First-principles data

[LDA] wurtzite AlN co-doped with Mg (4.17% of cation sites) and Ta (2.08% of cation sites), unstressed, one Al₄₅Mg₂TaN₄₈ SQS, +P to −P along the lowest unconstrained path located, 48 f.u. switched (remark: not checked against measurements): switching barrier = 89.2 meV per formula unit
[r2SCAN] Ni-substituted polar orthorhombic ZrO₂ with Ni on 6.25% of cation sites and 3.12% of the O sites vacant to compensate it, mechanically free, single SQS configuration Zr₃₀Ni₂O₆₂, uniform polarization flip, spacer layers turn polar and polar layers turn into spacers (remark: not checked against measurements): switching barrier = 27.1 meV per formula unit, energy of the reversed state relative to the start, with the dopants left in place = 19.0 meV per formula unit, spontaneous polarization (half the charge switched along c) = 40.8 μC/cm²
[r2SCAN] polar orthorhombic (Pca21) ZrO2 with Er on 6.25% of the cation sites and compensating vacancies on 1.56% of the O sites, stress-free, one quasi-random Zr30Er2O63 cell, uniform polarization reversal with oxygen crossing the cation planes, through Pbcm (remark: not checked against measurements): switching barrier = 145.1 meV per formula unit, energy of the reversed state relative to the start, with the dopants left in place = 2.4 meV per formula unit, spontaneous polarization (half the charge switched along c) = 67.7 μC/cm²
[LDA] polar orthorhombic (Pca21) ZrO2 with Ge on 9.38% of the cation sites, stress-free, one quasi-random Zr29Ge3O64 cell, uniform polarization reversal with the polar and spacer layers swapping roles (remark: not checked against measurements; the polar phase is strongly distorted): switching barrier = 5.0 meV per formula unit, energy of the reversed state relative to the start, with the dopants left in place = -0.8 meV per formula unit, spontaneous polarization (half the charge switched along c) = 41.4 μC/cm²
[HSE06 on r2SCAN+rVV10 geometries] Ba-substituted polar orthorhombic ZrO₂ with Ba on 6.25% of cation sites and 3.12% of the O sites vacant to compensate it, unstressed, one Zr₃₀Ba₂O₆₂ SQS, +P to −P along the lowest unconstrained path located, 32 f.u. switched (remark: not checked against measurements): switching barrier = 31.6 meV per formula unit
[PBEsol] gadolinium-doped wurtzite AlN (8.33% of cation sites), Al₄₄Gd₄N₄₈ SQS (one configuration), (0001) film strained biaxially by 0%, homogeneous +P to -P or reverse switching through the layered hexagonal structure (remark: not checked against measurements): switching barrier = 383.6 meV per formula unit, energy of the reversed state relative to the start, with the dopants left in place = 0.6 meV per formula unit
[HSE06 on r2SCAN+rVV10 geometries] wurtzite AlN with La on 4.17% of the cation sites, stress-free, one quasi-random Al46La2N48 cell, uniform polarization reversal through the layered hexagonal structure (remark: not checked against measurements): switching barrier = 262.3 meV per formula unit
[LDA] Pca2_1 ZrO₂:Ge (6.25% of cation sites) with the dopants placed in successive adjacent cation planes perpendicular to the polar phase's c axis, unstressed, Zr₃₀Ge₂O₆₄ simulation cell, uniform polarization switching through a tetragonal intermediate structure (remark: not checked against measurements): switching barrier = 7.0 meV per formula unit, energy of the reversed state relative to the start, with the dopants left in place = 0.0 meV per formula unit, spontaneous polarization (half the charge switched along c) = 47.2 μC/cm²
[r2SCAN+rVV10] wurtzite GaN co-doped with Zn (12.5% of cation sites) and Mo (4.17% of cation sites), zero external stress, single Ga₄₀Zn₆Mo₂N₄₈ SQS cell, concerted ferroelectric switching via layered hexagonal geometry (remark: not checked against measurements): switching barrier = 365.9 meV per formula unit, energy of the reversed state relative to the start, with the dopants left in place = 5.2 meV per formula unit, spontaneous polarization (half the charge switched along c) = 132.1 μC/cm²
[PBEsol] Hf₀.₅Zr₀.₅O₂:(In,Ta) in the polar Pca2₁ phase, on 6.25% and 6.25% of cation sites respectively, mechanically free, single SQS configuration Hf₁₄Zr₁₄In₂Ta₂O₆₄, uniform polarization flip, spacer layers turn polar and polar layers turn into spacers (remark: not checked against measurements; another path to the same state is lower): switching barrier = 81.0 meV per formula unit
[PBEsol] polar orthorhombic (Pca21) HfO₂ with V on 6.25% of the cation sites and N on 3.12% of the anion sites, unstressed, one Hf₃₀V₂O₆₂N₂ SQS, +P to −P along the lowest unconstrained path located, 32 f.u. switched (remark: not checked against measurements; the saddle is unconfirmed): switching barrier = 59.3 meV per formula unit
[r2SCAN] polar orthorhombic (space group No. 29) ZrO₂ co-substituted with La (6.25% of cation sites) and Ge (3.12% of cation sites) plus compensating O-site vacancies (1.56% of O sites), unstressed, one Zr₂₉La₂GeO₆₃ SQS, +P to −P along the lowest unconstrained path located, 32 f.u. switched (remark: not checked against measurements; its saddle is one of uniform reversal): switching barrier = 20.4 meV per formula unit